Computed values

Task: estimate the r2SCAN meta-GGA result for an O atom (bonded to 1 In, 1 Ga and 1 Zn; to 2 In, 1 Ga and 1 Zn without the defect; 3.44 Å from the defect) at interstitial H (charge -1; as a hydroxyl; nearest metals Zn at 2.6 Å, Ga at 2.7 Å, In at 2.7 Å, Zn at 2.8 Å and Ga at 2.8 Å) in InGaZnO4 in the amorphous phase (remark: such values missed their lab check; a learned potential made the glass; metals trap two of the electrons, and in HSE06 such forms are almost never as stable as charge +1).
Answer: quadrupole coupling C_Q of ¹⁷O 4.41 MHz and field-gradient asymmetry η 0.30